| Crystal | Case | Functional | Remark | Decadic logarithm of the forward rate coefficient in s⁻¹ at 200 °C | Decadic logarithm of the forward rate coefficient in s⁻¹ at 300 °C | Decadic logarithm of the forward rate coefficient in s⁻¹ at 400 °C | log10 of the reverse rate coefficient in s⁻¹ per surface site at 300 °C, for unit coverages of the reacting species |
|---|---|---|---|---|---|---|---|
| the reaction BHOC(CH3)(CHC(CH3)(O))* → acac* + BH* on Mo(111) | acac: acetylacetonate | harmonic transition-state theory on rev-vdW-DF2 | this method missed its lab check on barriers; the barrier may be too low, as DFT didn't follow the whole path | 5.5 | 6.8 | 7.7 | 3.6 |